Simulation summary

- a-In–Ga–Zn–O with cation ratio In:Ga:Zn = 2:1:2, H atom (of a hydroxyl; nearest O at 1.005 and 1.58 Å; its O has In at 2.12 Å (which has 6 O), Zn at 2.15 Å (5 O), In at 2.34 Å (6 O)) at interstitial H (charge +1; as a hydroxyl; nearest metals In at 2.5 Å, In at 2.7 Å, In at 2.8 Å, Zn at 2.8 Å and In at 2.9 Å): LAK on r2SCAN geometries (remark: such values missed their lab check, which had only other elements; a learned potential made the glass; includes a lasting rearrangement of the glass) NQCC C_Q for ²H 0.175 MHz, EFG asymmetry parameter η 0.04
- Co at the coincidence interface of Ru(0001) with Ti-terminated TiN(111), substituting for Ru 1.2 Å from the interface plane, one solute atom per 1.01 nm², matched at 16:13 surface cells, rotated by 13.9°, TiN strained by 0.3% and 0.3%: r²SCAN (remark: not checked against measurements; an idealized interface, with no sites tried inside the TiN) E_seg vs. substitutional solute in bulk Ru (E_seg < 0: segregation favored) -0.45 eV
- regular Ga–O bond near the interface between amorphous InGa3Zn2O8 and amorphous HfO2 on top of it, 2.2 Å into the amorphous InGa3Zn2O8 from interface 1, total charge 0, reaction: Ga-O + H2O → Ga-OH + H-O: RPBE + transition-state theory with a kT/h prefactor (remark: one path at one site in one model; may include a change elsewhere in the stack; not checked against measurements) log10 of the zero-point-energy-corrected forward reaction frequency in Hz (s⁻¹) at 125 °C 4.5, log10 of the zero-point-energy-corrected forward reaction frequency in Hz (s⁻¹) at 400 °C 8.2, log10 of the ZPE-corrected reverse rate constant in s⁻¹ at 125 °C 5.6, log10 of the ZPE-corrected reverse rate constant in s⁻¹ at 400 °C 8.8
- dissociation of BH2N(C(CH3)(NCH3))(CH3)* into Me-amd* and BH2* on Ni(111), Me-amd: N,N'-dimethylacetamidinate: r2SCAN+rVV10//rev-vdW-DF2 (remark: the same calculation in rev-vdW-DF2 missed its lab check) transition-state energy relative to the adsorbed reactant 0.93 eV, energy of the activated complex relative to the reactant in the gas phase -1.92 eV
- noncentrosymmetric orthorhombic Pca2₁ polymorph of ZrO2, (101) film at +2% biaxial strain, single domain, axis 1 the long one and 3 along the polarization as counted from fluorite: r2SCAN+rVV10 (remark: not checked against measurements) substrate-clamped piezoelectric constant d33,f in the out-of-plane direction -2.87 pm/V
- monoclinic HfO2 [P21/c], Pd on Hf's site, net spin 1 μB at charge -1 and 0 μB at charge -2, in a metastable form at charge -1: DD-r2SCAN (remark: a lower electronic state was found; the carrier changes its orbital on the way; such barriers missed their lab check, and real ones can be far lower) Marcus barrier height for electron trapping at the defect with charge -1 1.32 eV
- clean 2×1-reconstructed Si(001) surface containing rebonded SB steps, reaction AsH3(g) → AsH2* + H* (dissociative adsorption) at two neighbouring rebonded atoms at a step's foot (bare Si and bare Si), 4.73 nm² cell: HSE06-D3(BJ)//r2SCAN+rVV10 (remark: r2SCAN+rVV10 missed its lab check on barriers; a structure isn't fully relaxed; the steps were kept buckled, though a level form with spins is lower in some methods) backward reaction barrier 2.30 eV
- otherwise clean GaN(10-10), reaction N2H4(g) + H* → N2H3* + H2(g) (exchange with a surface group; the molecule's H atom bonds to the surface group's H atom, and the rest of the molecule stays on the surface) at a surface Ga atom, 1.32 nm² cell: transition-state theory on HSE06-D3(BJ)//r2SCAN+rVV10 (remark: not checked against measurements; the barrier may be largely the molecule's release from another site) lg(r/s⁻¹) per free surface site, gas → TS, 1 Torr, 700 °C 1.2, lg(r/s⁻¹) per free surface site, gas → TS, 1 Torr, 900 °C 1.3, lg(r/s⁻¹) per free surface site, gas → TS, 1 Torr, 1100 °C 1.4, log10 of the rate constant in s⁻¹ from the adsorbed state at 700 °C 2.8, log10 of the rate constant in s⁻¹ from the adsorbed state at 900 °C 4.6, log10 of the rate constant in s⁻¹ from the adsorbed state at 1100 °C 6.0
- OH-terminated α-cristobalite SiO2(101) bearing 4.9 single Si–OH groups per square nanometer, Ru atom (in a molecule with no bond to the surface; bonded to 10 C) of intact adsorbed (2,4-dimethylpentadienyl)(ethylcyclopentadienyl)ruthenium, coverage 0.61 per nm²: r2SCAN+rVV10 minimum Ru–C bond length 2.15 Å, largest bond length d(Ru–C) 2.27 Å, vertical distance above the highest heavy atom of the adsorbate-free surface 2.5 Å
- rutile SnO2 [P42/mnm], Mo on Sn's site: r²SCAN dNN(Mo–O) at q = +1 1.96 Å, Mo off-site displacement, q = +1 0.00 Å
- gas-phase ligand exchange Ni(CH2CHCH2)Cp + SiH2Cl2 → NiCpCl + SiH2ClCH2CHCH2: PBE0-D3(BJ)//ωB97X-D3(BJ) (remark: not checked against measurements) reaction enthalpy ΔHr (298 K) 8.0 kJ mol⁻¹
- rutile O2Ti, F(O), charge 0, spin 1/2, about Cs symmetry, nucleus: Ti with 6 O at 1.91 to 2.03 Å, 3.54 Å from the atom with the most spin: DD-PBE0 on HSE06 geometries (remark: hardly checked against measurements for such a metal; much of the isotropic part may be the PAW potential's error; the orbital term is left out, and may be large) isotropic hyperfine parameter a for ⁴⁷Ti -3.21 MHz
- a-In–Ga–Zn–O with cation ratio In:Ga:Zn = 1:1:2, O atom (of a hydroxyl; neighbours Ga at 1.91 Å (which has 4 O), Zn at 2.00 Å (4 O); H at 0.968 Å; 0.97 Å from the defect) at interstitial H (charge +1; as a hydroxyl; nearest metals Ga at 2.4 Å, Zn at 2.5 Å, Ga at 3.2 Å, In at 3.3 Å and In at 3.6 Å), 1 eV broadening, energy scale calibrated to ZnO's measured peak: r2SCAN with a full core hole (remark: not checked against measurements; a learned potential made the glass) cross-section at the top of the only O K-edge NEXAFS peak 1.81 Mb
- SiCH3 adsorbed on CoSi2(110) exposing both Co and Si atoms: RPBE//rev-vdW-DF2 (remark: the same calculation in rev-vdW-DF2 missed its lab check) E_form (ref. CH4(g), SiH4(g), H2(g)) -0.29 eV
- gas-phase dissociative ionization e⁻ + Ru(allyl)2 → Ru(allyl) + allyl⁺ + 2 e⁻: B2GP-PLYP-D3(BJ)//ωB97X-D3(BJ) (remark: not checked against measurements; a ground state's spin is unsure) 0 K thermochemical threshold energy 11.31 eV
- amorphous Al2O3 surface bearing 7.2 OH groups per nm², reaction OH* + PhCOOH → C7H5O2* + H2O (PhCOOH = benzoic acid), 1.11 nm² cell, gas at 10 Pa: transition-state theory on ωB97M-V//r2SCAN+rVV10 (remark: not checked against measurements; one patch of a glass that a learned potential made; other bonds change too; the slab has a lower form; with estimated vibrations) Arrhenius activation energy for desorption of the gaseous product at 250 °C 0.29 eV, lg(k_des/s⁻¹) for gaseous product desorption, T = 250 °C 12.9